First-principles data

RhRu3 (No. 38) by r²SCAN -> theoretical energy band gap 0.00 eV